According to r²SCAN, intermetallic CuZn2Al [Pmm2] has a heat of formation of -0.06 eV per atom.

According to r²SCANh, silver zinc tantalum oxide (AgZn7Ta16O48) [Cm] has a theoretical band gap of 1.89 eV.